First-principles data

Lead incorporated on the hafnium sublattice (PbHf) in monoclinic HfO$_2$ (charge +1, spin 1/2, about C1 symmetry, nucleus: Hf with 7 O at 2.04 to 2.22 Å, 2.17 Å from the atom with the most spin) was studied in hybrid DFT (HSE06), where its Voronoi spin population of the atom equals -0.013 electrons, its p contribution to the site's PAW-sphere spin magnetisation equals -0.001 electrons and its N$_d$↑ − N$_d$↓ in the atom's PAW sphere equals -0.013 electrons.